First-principles data

Task: estimate the r2SCAN+D3(BJ) result for monoclinic ordered Ba0.5Sr0.5Bi2O4 (#8) (remark: doubtful).
Answer: hole mass (harmonic mean over directions) 1.865 m_e

Q: What does HSE06 hybrid DFT give for cubic SiC2N4 (#224) (+1% (001) biaxial strain) (remark: doubtful)?
A: The hole mass (harmonic mean over directions) is 0.842 m_e.